PET-MAD-S 1.6 (machine-learned potential) run on ordered InSb0.25P0.75 (P-43m) finished: formation energy from the elements = -0.29 eV/atom